Calculated properties

At the optB88-vdW//rev-vdW-DF2 level, *SiHCl → *SiCl + *H over Ru(0001) (remark: the same calculation in rev-vdW-DF2 missed its lab check) shows an activation barrier from the adsorbed reactant of 0.01 eV.